Calculated properties

With r²SCAN+rVV10, we obtain for Ni₃Zn₃Si [R3̄m, #166] a calculated band gap of 0.0 eV.
With DFT-PBEsol, we obtain for Fr₂BaCl₄ [I4/mmm, #139] a min. optical phonon freq. at Γ (imag. as negative) of -38.60 cm⁻¹, a ⟨ε∞⟩ of 2.550, an orientationally averaged refractive index in the long-wavelength limit of 1.597 and an optical anisotropy Δn (ne − no) of 0.033.
With SevenNet-0 (machine-learned potential), we obtain for BaTiAs2 [P63/mmc] (+1.2% biaxial strain in the (0001) plane) (remark: without LO-TO splitting) a highest-frequency Γ mode without LO–TO splitting of 219 cm⁻¹.
Calculations on Au3In [Pmm2] (on the lattice of Au3Ag) with DFT-PBEsol yield a calculated band gap of 0.0 eV.
Calculations on Ta₇Ir [Pm3̄, #200] with DFT-PBEsol yield an incompressibility of 233 GPa.
Calculations on Th₄N₄I₃Br [I4mm, #107] with PET-MAD-S 1.6 (machine-learned potential) yield an incompressibility of 27 GPa.
With evGW@r²SCAN, we obtain for Bi₂SO₆ [Ccce, #68] a calculated band gap of 4.0 eV.
With DFT-PBEsol, we obtain for In₅AlP₂As₄ [R3, #146] a c33 of 121.9 GPa, a c44 of 24.31 GPa, a maximum zone-centre vibrational frequency of the computational cell of 374.9 cm⁻¹, a ν (Hill average) of 0.293, an empirically estimated Vickers hardness of 4.474 GPa and a speed of sound (longitudinal, polycrystalline) of 4.459 km s⁻¹.
Calculations on Rh₃Ir [Pm3̄m, #221] (+1.5% uniaxial deformation along [001]) with optB88-vdW yield a density of states within about 0.2 eV of the Fermi energy of 1.365 states/eV per atom, an average electron speed at the Fermi level of 4.818 10⁵ m/s, an E_strain of 3.215 meV/atom and a σ (uniaxial, tension positive) of 4.854 GPa.
With MS1, we obtain for Ba₃SrLi₃AgAs₄ [Cm, #8] a hole effective mass mh* harmonically averaged over directions of 0.272 m0.
With DFT (r2SCAN), we obtain for SnB [R3m, #160] a density of states within about 0.2 eV of the Fermi energy of 0.246 states/eV per atom, an average electron speed at the Fermi level of 10.97 10⁵ m/s, a ħω_p (directional average) of 7.290 eV, an in-plane Drude plasma frequency of 8.316 eV, a free-carrier plasma energy in the c direction of 4.596 eV and a directionally averaged resistivity–mean free path product of 11.71 10⁻¹⁶ Ω m².
Calculations on HfAg2In [P2/m] with DFT (r2SCAN) (remark: doubtful; without LO-TO splitting) yield a highest-frequency Γ mode without LO–TO splitting of 174 cm⁻¹.
Calculations on HgCd3STe3 [P3m1] with Stillinger-Weber (force field) yield a min. optical phonon freq. at Γ (imag. as negative) of 33.89 cm⁻¹.
With HSE12s, we obtain for Y₂ZrN₃ [P3̄m1, #164] (under 12 GPa) a cell volume per atom of 13 Å^3/atom.
Calculations on Rh4S3OCl4 [P3m1] with r²SCAN+rVV10 yield a cell volume per atom of 18 Å^3/atom.
Calculations on rock-salt indium(III) arsenide with DFT-PBEsol yield a density of states within about 0.4 eV of the Fermi energy of 0.509 states/eV per atom and a maximum zone-centre vibrational frequency of the computational cell of 173.6 cm⁻¹.
Calculations on PdTeSe [P3m1] with MS0 yield a cell volume per atom of 22 Å^3/atom.
Calculations on CsHI₂ [C2/c, #15] with LAK (remark: doubtful: it includes the strain energy of another functional's geometry) yield an enthalpy of formation of -1.0 eV per atom.
Calculations on NiRhAl₂ [P4/mmm, #123] with DFT-PBEsol yield an enthalpy of formation of -0.8 eV per atom.
Calculations on HfTaInAl [P4mm, #99] with DFT-PBEsol yield an electron-phonon resistivity at 300 K of 17 micro-ohm cm.
With rVV10, we obtain for Fe₂Mn₃Ni [C2/m, #12] (remark: not the ground state; doubtful) a total magnetic moment per atom of 0.3 μB/atom.
With B3PW91, we obtain for Fr₂MgZnI₆ [P3̄m1, #164] a maximum zone-centre vibrational frequency of the computational cell of 220.2 cm⁻¹.
Calculations on AlAsSiSe [P3m1, #156] (+2% uniaxial deformation along [112̄0]) with r²SCAN+D3(BJ) (remark: without LO-TO splitting) yield a highest-frequency Γ mode without LO–TO splitting of 500 cm⁻¹.
Calculations on VW [Pm3̄m, #221] with hybrid DFT (HSE06) yield an enthalpy of formation of -0.1 eV per atom.